crystal, symmetry, case, method, remark, result
α-quartz SiO₂, P3₂21, "B_Si–Hᵢ complex, charge 0, C1 symmetry, local vibrational mode: the 3rd highest of 7", RPBE at r²SCAN's lattice, "its lab check passed, but had no case like this", harmonic wavenumber ν̃ 1286 cm^-1
"Si (001) (2×1 phase, H-capped elsewhere)", -, "band of the antisymmetric deformation of SiH3 bonded to Si (mixed with the antisymmetric deformation of SiH3 bonded to Ge; 2 modes per cell) at the reacting site after the step Si2H6(g) → SiH3* + SiH3* (at the two atoms of one dimer (bare Si and bare Ge)), 2.4 nm² surface cell", rev-vdW-DF2, the product may have lower forms, harmonic freq. (intensity-weighted avg.) 902 cm^-1
β-Si₃N₄(0001) with 6.0 NH₂/nm² and 6.0 NH/nm², -, "band of the Si-N stretch of NH bonded to Hf and Si (mixed with the motion of the slab's own bonds; one mode per cell) at the reacting site after the step N-H* + Hf(MeCp)2Me(OMe) → N-Hf(MeCp)2(OMe)* + CH4, 1.5 nm² surface cell", DFT-PBEsol, such values missed their lab check in r2SCAN+rVV10; the product may have lower forms, band position (harmonic approximation) 855 cm^-1
(1̄11) facet of monoclinic HfO₂ hydroxylated to 2.3 terminal and 2.3 bridging OH sites per nm², -, "band of the antisymmetric Mo-C stretch of C bonded to Mo and O (mixed with the skeletal bend at Hf bonded to seven O; the higher in wavenumber of 2 such; 2 modes per cell) at the reacting site after the step Mo(CO)6 → Mo(CO)5* + CO, 1.3 nm² surface cell", r²SCAN+rVV10, such values missed their lab check in r2SCAN+rVV10; the product may have lower forms, harmonic freq. (intensity-weighted avg.) 451 cm^-1; harmonic frequency ω of the deuterated analog (D for H) 452 cm^-1